DFT results

compound; case; functional; remark; quadrupole coupling C_Q of ¹⁷O [MHz]
amorphous form of InGaZnO4; "O atom (bonded to 1 In and 2 Ga; to 2 In and 2 Ga without the defect; 2.21 Å from the defect) at an O vacancy (charge +2; the missing O was bonded to 1 In and 2 Ga; nearest metals Ga at 1.9 Å, Ga at 2.2 Å, In at 2.3 Å, Zn at 2.8 Å and Zn at 2.9 Å)"; HSE06 on r²SCAN geometries; "such values missed their lab check; a learned potential made the glass"; 5.52